First-principles data

Formula & Space group & System & Theory & Remark & Result \\
\hline
BaAgZn2 intermetallic & R-3m & - & PBEsol & - & mean density of states in a window of roughly ±0.4 eV centred on EF 0.663 states/eV per atom \\
Sr6ZnBi2 intermetallic & P-62m & (10-10) face, thickness t = 15.3 Å & r2SCAN & - & computed Eg 0.00 eV \\
Ti5Ge & Cmmm & (100) surface, 3.9 Å film & r2SCAN & - & mean density of states in a window of roughly ±0.2 eV centred on EF 1.326 states/eV per atom \\
MoMnFeGa intermetallic & F-43m & - & HSE06 & - & computed Eg 0.00 eV \\
Y2BiTe & R-3m & (11-20) surface, 8.7 Å film & AM05 & doubtful: it includes the strain energy of another functional's geometry & γ_surf 0.89 J/m^2 \\
yttrium boride (YB) & R-3m & neutral yttrium vacancy, 28-site supercell, μ_B at the B-rich limit & HSE06 & doubtful: it includes the strain energy of another functional's geometry & formation energy 1.84 eV \\
In2TeSe & Cm & sheet, 2 layers & HSE06+D3 & - & computed direct band gap 2.047 eV; hole effective mass (harmonic mean over directions) 1.909 m_0 \\
NiCu2 intermetallic & P-3m1 & (0001) face, thickness t = 6.1 Å & PBEsol & - & mean density of states in a window of roughly ±0.2 eV centred on EF 0.699 states/eV per atom \\
manganese cobalt gold nitride (Mn2Co4Au2N) & I4/mmm & - & LDA & - & mean density of states in a window of roughly ±0.4 eV centred on EF 1.002 states/eV per atom; spin polarization near EF -9.14 %; largest local spin magnetic moment μ_spin 2.657 μ_B \\
gold indium antimonide (Au5In8Sb2) & Cm & neutral indium vacancy (site 4 of 8), pure-element reservoirs, 45-atom supercell & r2SCAN & - & formation energy 0.08 eV \\
cesium gadolinium telluride (CsGdTe4) & P4/nbm & (100) face, thickness t = 10.2 Å & HISS & - & net magnetization 1.17 μB/atom \\
Ca2RhIn8 intermetallic & P4/mmm & neutral indium vacancy (site 3 of 3), simulation box of 33 atoms & r2SCAN & - & mean density of states in a window of roughly ±0.4 eV centred on EF 0.398 states/eV per atom \\
Pt5Pd & P4/mmm & (110) surface, 3.9 Å film & PBEsol & doubtful & mean density of states in a window of roughly ±0.2 eV centred on EF 1.742 states/eV per atom \\
Sr2NiCu & P63/mmc & (10-10) surface, 7.2 Å film & r2SCAN & - & γ_surf 0.81 J/m^2 \\
MoNi5 intermetallic & P-62m & (10-10) face, thickness t = 15.1 Å & PBEsol & - & mean density of states in a window of roughly ±0.2 eV centred on EF 1.189 states/eV per atom \\
indium selenide (In5Se) & Cm & (010) face, thickness t = 7.7 Å & SOGGA & doubtful: the cells may differ in a second way, such as a distortion that only some of them made, so their differences needn't come from the stated change & mean density of states in a window of roughly ±0.2 eV centred on EF 0.324 states/eV per atom \\
IrPt8 intermetallic & I4/mmm & - & HISS & - & computed Eg 0.00 eV \\
aluminum bromide (AlBr4) & P-1 & chlorine dopant on a bromine site (site 2 of 4), 12.5% Cl substitution & vdW-DF-cx & - & computed largest energy gap near the Fermi level 1.901 eV; computed E_LUMO − E_HOMO 1.901 eV \\
ordered Co2VSi0.5Ge1.5 & Amm2 & - & HSE06 & doubtful: the cell isn't fully relaxed & computed Eg 0.00 eV \\
Pb3S2I2 & C2/m & (110) surface, 12.3 Å film & WC & - & electron affinity χ 3.68 eV \\
thallium copper sulfide (TlCuS) & P4/nmm & palladium dopant on a copper site, 1/8 substitution & r2SCAN & - & computed largest energy gap near the Fermi level 0.355 eV; computed E_LUMO − E_HOMO 0.000 eV \\
K2RbAuBr2 & Imm2 & - & PBEsol & - & computed Eg 3.35 eV \\
ordered Cd0.75Hg0.25S0.75Se0.25(010) surface & Cm & thickness t = 6.3 Å & HSE06 & - & γ_surf 0.31 J/m^2 \\
CoPt & R3m & (11-20) surface, 4.0 Å film & BEEF-vdW & - & work function φ 5.06 eV \\
Mg8Pt2Bi3 & Cmmm & - & HLE17 & - & mean density of states in a window of roughly ±0.4 eV centred on EF 0.311 states/eV per atom \\
Sc4C2Bi & R-3m & tungsten dopant on a scandium site (site 2 of 2), 6.25% W substitution & r2SCAN & - & mean density of states in a window of roughly ±0.4 eV centred on EF 0.583 states/eV per atom \\
W3Ag intermetallic & Pm-3m & chromium dopant on a tungsten site, 1/24 substitution & r2SCAN & - & mean density of states in a window of roughly ±0.4 eV centred on EF 0.566 states/eV per atom \\
ordered ScSe0.5S0.5 & P63/mmc & neutral scandium vacancy, pure-element reservoirs, 32-atom supercell & PBEsol & - & formation energy 1.93 eV \\
Sr2SnTiO6 & Fm-3m & - & PBEsol & - & average high-frequency dielectric constant 4.937; n∞ (orientational average) 2.222; optical birefringence (extraordinary minus ordinary) 0.000 \\
Pb4Sn3S4Se3 & Cm & Sb substituting for S (site 3 of 4), 1 in 12 & PBEsol & - & computed E_LUMO − E_HOMO 0.000 eV \\
ordered Hf0.5Zr0.5S1.5Te0.5 & P-3m1 & neutral sulfur vacancy (site 2 of 3), simulation box of 36 atoms & r2SCAN+D3(BJ) & - & mean radial displacement of the defect's first coordination shell (positive outward) 0.368 Å; largest host-atom relaxation distance 0.386 Å \\
barium strontium sulfide (Ba2SrS3) & P-3m1 & (10-10) face, thickness t = 3.8 Å & HSE06 & - & mean nearest-neighbor separation 2.822 Å; slab thickness between the outermost nuclei 3.010 Å; shortest interatomic distance d_min 2.747 Å \\